Computed values

Calculations on Co<sub>2</sub>Pt<sub>2</sub>Rh<sub>3</sub> (R3m, rhombohedral) with GAM yield a near-Fermi-level density of states (DOS, window half-width ≈ 0.2 eV) of 1.335 states/eV per atom, a spin polarization near E<sub>F</sub> of -24.79 % and a largest local magnetic moment (spin contribution) of 2.082 μ_B. Calculations on Ti<sub>2</sub>CN (P-3m1, trigonal) with MACE-MPA-0 (machine-learned potential) yield an atomic volume of 9.8 Å^3/atom. Calculations on Pb<sub>2</sub>FeSbO<sub>6</sub> (Fm-3m, cubic) with GGA-PBEsol (remark: not the ground state) yield a largest local magnetic moment (spin contribution) of 3.955 μ_B. With GGA-PBEsol, we obtain for Zr3VTa6Si8 (P1) a formation enthalpy of -0.76 eV/atom. Calculations on Pd2AuTe6 (P-31c, trigonal) with r2SCAN+SOC yield a near-Fermi-level density of states (DOS, window half-width ≈ 0.4 eV) of 0.512 states/eV per atom. With DD-r2SCANH, we obtain for C<sub>9</sub>H<sub>3</sub>Cl<sub>2</sub>NO<sub>2</sub>S (C2/c, monoclinic) (at a pressure of 4.5 GPa) a calculated direct gap E<sub>g</sub>,dir of 4.653 eV. With r²SCAN, we obtain for CuS<sub>2</sub>O<sub>7</sub> (P-1, triclinic) (at a pressure of 9 GPa) (remark: doubtful) a net magnetization of 0.10 μ_B/atom. Calculations on TeAsI (P2<sub>1</sub>/m, monoclinic) ((100) plane strained biaxially by +2.4%) with PET-OMat-S+D3(BJ) (machine-learned potential) yield an E<sub>strain</sub> of 5.840 meV per atom and a mean in-plane normal stress in the tension-positive convention of 1.140 GPa. With PET-OMat-S (machine-learned potential), we obtain for CuAgAl<sub>2</sub>S<sub>3</sub>Te (Pm, monoclinic) a G<sub>H</sub> of 17.83 GPa, a polycrystalline Young's modulus (Hill) of 47.74 GPa, a largest normal-mode wavenumber at the simulation cell's Brillouin-zone center of 499.2 1/cm, an E<sub>rel</sub> (reference: P1 ordering, 67% unlike pairs) of 61.03 meV per atom, a Poisson's ratio (Hill) of 0.339 and a longitudinal sound velocity v<sub>l</sub> (polycrystalline) of 4.224 km s⁻¹. With r²SCAN, we obtain for Co4Ni3 (I4/mmm) a calculated band gap of 0.00 eV. Calculations on Hf<sub>2</sub>ZrSe<sub>4</sub>Te<sub>2</sub> (Cm, monoclinic) (at a pressure of 8 GPa) with r2SCAN+D3(BJ) yield a near-Fermi-level density of states (DOS, window half-width ≈ 0.2 eV) of 0.173 states/eV per atom. Calculations on Ni<sub>2</sub>GeS<sub>4</sub> (Fd-3m, cubic) with LDA (VWN) yield a near-Fermi-level density of states (DOS, window half-width ≈ 0.4 eV) of 0.674 states/eV per atom.